Calculated properties

Formula  Space group  System  Functional  Result
clean AlAs(110)  -  neutral Ge atom on Al's site, 1.36 nm² cell  r²SCAN+rVV10  QTAIM charge of the Ge atom in the top atomic layer 0.39 e; Bader charge of the Ge atom in the second atomic layer 0.51 e; Bader charge of Ge in the third atomic layer 0.52 e; Bader charge of Ge in layer 4 0.54 e; q(Ge) from Bader partitioning, layer 6 0.49 e
MgZnSe2  P-4m2  Ge on Mg's site, an ordered alloy  r²SCAN+rVV10  Q<sub>Bader</sub>(Ge), q = +2 1.05 e; Q<sub>Bader</sub>(Ge), q = +1 0.84 e; Q<sub>Bader</sub>(Ge), q = 0 0.73 e